HfMo3Ga2C2 (P3m1) by HSE06 => calculated band gap E_g 0.00 eV